PbZrO3 [Pbam], F on O's site, on the 4g site with 2 Zr + 1 Pb neighbours at a mean 2.21 Å
functional: DFT-r2SCAN
remark: this charge state isn't settled
Bader charge of the F atom in charge state -3: -0.86 e